DFT results

## Ga2TeSe [P3m1], -0.8% biaxial strain in the (0001) plane
r²SCAN+D3(BJ) results
volume: 27 Å³ per atom

## monoclinic ordered Ge₀.₃₇₅Si₀.₆₂₅ [Cm], at 4 GPa
GFN1-xTB (tight binding) results
volume: 22 Å³ per atom

## tetragonal ordered AlAs₀.₅Sb₀.₅ [P-4m2], +1% biaxial strain in the (001) plane
GGA-PBEsol results
volume: 26 Å³ per atom

## MgZnO2 [P3m1], -0.75% biaxial strain in the (11-20) plane
rigid-ion Morse (force field) results
volume: 12 Å³ per atom